Computed values

- Nb4VO12 [P1, no. 1]: r2SCAN+U Curie point temperature 1.0 K, magnetic transition temperature (MFA) 1.8 K, Curie–Weiss θ 1.8 K, magnon bandwidth 2.0 meV, spin-wave stiffness coefficient 3.6 meV Å², exchange stiffness A 0.01 pJ/m